According to r2SCAN+rVV10, SrY3Se4 (Cmmm) has an electrons per atom (filled shells, Y 4d) of 2.2, an electrons per atom (filled shells, Se 4p) of 4.8 and a band centre from the Fermi level (filled shells, Se 4p) of -5.04 eV.

According to r2SCAN+rVV10, Ba2Au3InSb4 (P-4m2) has an interband ε2 (3 eV) of 15 and an interband ε2 (5 eV) of 6.5.

At the DFT-r2SCAN level, Mg₁₀Ag₃Ga₃ (P-62m) shows an absorption of a small sphere in water (400 to 700 nm) of 8.2 μm²/μm³ and an absorption of a small sphere in water (700 to 1350 nm) of 2.1 μm²/μm³.

At the DFT-r2SCAN level, HfTiMoAl (P4mm) shows a mean interband ε2 from 800 to 2500 nm of 27.